Simulation summary

| compound | space group | method | remark | mean electron effective mass [electron masses] |
|---|---|---|---|---|
| rhombohedral lithium aluminum selenide | R-3m, no. 166 | DFT (r2SCAN) | - | 0.42 |
| monoclinic CdLiNaI4 | P2/m, no. 10 | DFT (LDA) | doubtful | 0.48 |
| rhombohedral Ga2SrB2O7 | R32, no. 155 | WC | - | 0.57 |
| rhombohedral W2Ta2O11 | R-3m, no. 166 | r2SCAN+D3(BJ) | - | 0.71 |
| orthorhombic Al2In2AsSb3 | Pmm2, no. 25 | DFT (LDA) | doubtful | 0.04 |
| tetragonal TlSb2O4Br | P4/mmm, no. 123 | DFT (PBEsol) | - | 0.24 |
| rhombohedral Al3In2Sc2N7 | R3m, no. 160 | hybrid DFT (HSE06) | - | 0.57 |
| orthorhombic Hg2SeS | Cmmm, no. 65 | hybrid DFT (HSE06) | doubtful: the gap is so narrow that the bands may be inverted | 0.03 |
| SrInGaSe4 | I222 | DFT (PBEsol) | doubtful | 0.32 |
| rhombohedral InTlSr2Cl6 | R3, no. 146 | DFT (PBEsol) | - | 0.91 |
| tetragonal Na3KO2 | P-4m2, no. 115 | DFT (PBEsol) | - | 0.34 |
| orthorhombic TiAgCuFr2S4 | C222, no. 21 | DFT (PBEsol) | - | 0.79 |
| orthorhombic CaSr3K2Rb2P4 | Fmm2, no. 42 | r2SCAN+D3(BJ) | - | 0.30 |
| trigonal CdLiKO2 | P3m1, no. 156 | MS-PBEl | - | 0.33 |
| Li2SiSe3 | Imm2 | DFT (LDA) | doubtful | 0.38 |
| orthorhombic CsFr3Br4Cl4 | Amm2, no. 38 | hybrid DFT (HSE06) | - | 1.17 |
| triclinic SrBO3 | P1, no. 1 | SCAN+rVV10 | doubtful | 2.34 |
| Cs2K2AuCl3 | P4/mmm | DFT (LDA) | - | 0.66 |
| CdSc2SeTe3 | P1 | DFT (LDA) | - | 1.03 |
| trigonal GaNaPH | P3m1, no. 156 | TASK | - | 0.32 |
| Ca3SSe2 | P-3m1 | DFT (PBEsol) | - | 0.38 |
| MgMoO4 | Cmcm | DFT (r2SCAN) | doubtful | 3.17 |
| monoclinic Sn3InC3N | Pm, no. 6 | DFT (LDA) | - | 0.14 |
| cubic Sr3BaNa4As4 | P-43m, no. 215 | hybrid DFT (HSE06) | - | 0.19 |